Computed values

Compound	Space group	System	Method	Remark	Result
Sc₂AsTe	P6₃/mmc	(11-20) face, film 3.9 angstroms in thickness	PET-MAD-S 1.6 (machine-learned potential)	-	specific surface energy 0.81 J m⁻²
ordered Sc₀.₅Al₀.₅N	R3m	neutral vacancy on the nitrogen sublattice (V_N) (next to 3 Al and 1 Sc), supercell size: 32 atoms	SCAN+rVV10	doubtful: the moment doesn't fit the electron count, so bands are partly filled on this k-mesh	net spin magnetisation per cell 0.624 μB; highest spin magnetic moment among all atomic sites 0.103 μB
half-Heusler ZrPdGe	F-43m	-	evGW0@r2SCAN	-	computed largest energy gap near the Fermi level 1.078 eV; computed energy separation between the highest filled and lowest empty states 1.078 eV
ordered SiSbTe₁.₅S₁.₅	P1	-	HSEsol	-	computed E_gap 1.06 eV
YHfIr₂	P4/mmm	(110) face, film 9.1 angstroms in thickness	DFT-HSE06	-	computed E_gap 0.00 eV
CuCdAlS₃	Cm	-	r2SCAN+D3(BJ)-ATM	-	computed E_gap 1.06 eV
BaHBr₂	P2/m	neutral vacancy on the hydrogen sublattice (V_H), supercell size: 32 atoms	TPSS	-	net spin magnetisation per cell 1 μB; highest spin magnetic moment among all atomic sites 0.349 μB
HgBiAs	P3m1	(11-20) surface, 6.1 Å film	HISS+SOC	doubtful: this k-mesh is coarse for a metal	electron affinity 3.91 eV
Ni5Si	P-62m	(10-10) surface, 14.7 Å film	DFT (LDA)	-	workfunction 4.80 eV
Sr₄Zn₂AlSi₅	P-6m2	zinc-site gallium (Ga_Zn), substitution level 1/6	DFT-HSE06	doubtful: the cells may differ in a second way, such as a distortion that only some of them made, so their differences needn't come from the stated change	N(E) within ~0.4 eV of EF 0.260 states/eV per atom
U₂Co₂In	P4/mbm	(100) face, film 3.7 angstroms in thickness	DFT-PBEsol	-	N(E) within ~0.2 eV of EF 2.170 states/eV per atom
ScHfCoZn	P4mm	(110) face, film 9.0 angstroms in thickness	DFT-r2SCAN	-	N(E) within ~0.2 eV of EF 0.635 states/eV per atom; spin polarisation in the vicinity of the Fermi level 6.60 %; highest spin magnetic moment among all atomic sites 1.450 μB